Formula	Symmetry	Case	Method	Result
Na₃AlF₆ (sodium aluminum hexafluoride)	I4/mmm	-	LDA	calculated minimum direct energy gap 5.182 eV
W₂TiSi₂C₅	P3m1	-	HSE	calculated E_gap 0.0 eV
Co₅Al₆	Immm	-	r²SCAN	V/N 12 Å^3/atom
NbCr₃Al₂C₂	P3m1	-	r²SCAN	D(E) averaged from about 0.2 eV below to about 0.2 eV above E_F 0.641 states/eV per atom; shear modulus (VRH average) 137.2 GPa; E_Hill 333.3 GPa; C11 368.8 GPa; C12 93.76 GPa; C13 119.8 GPa
BeCu₂GeS₄	I-4	(001)-plane biaxial strain: -1.5%	r²SCAN	V/N 17 Å^3/atom
SbAsTe₃	C2/m	-	rVV10	bulk modulus B 36 GPa
RaSr₂Hg₆As₆	P-31m	using the RaSr₂Cd₆As₆ cell parameters	GGA-PBEsol	D(E) averaged from about 0.4 eV below to about 0.4 eV above E_F 0.087 states/eV per atom
AuAs3O6	P2/m	-	HSE	calculated E_gap 1.4 eV